formula	symmetry	case	theory	formation energy from the elements [eV atom⁻¹]
HfTaN	Pm	Pm order with 50% unlike pairs	r2SCAN meta-GGA	-1.24